Computed values

ordered Sn₀.₅Ge₀.₅ (C2/m), biaxial ε_∥ = +1.5%, (010) plane
functional: rSCAN
average DOS within approximately ±0.2 eV of the Fermi level: 0.424 states/eV per atom

CN₂Nb₃ (Pmmn), biaxial ε_∥ = -2%, (001) plane
functional: DFT-PBE
distance from C to its farthest first-shell neighbor: 2.191 angstrom
ε_⊥ (normal to the (001) plane): 1.883 %

ordered MgS₀.₅Te₀.₅ (P4/mmm)
functional: DFT-PBE
electron band mass: 0.26 m0

GeN₄Si₂ (Pm), biaxial ε_∥ = +1.2%, (001) plane
functional: PET-OMat-S (machine-learned potential)
volume: 11.5 Å^3/atom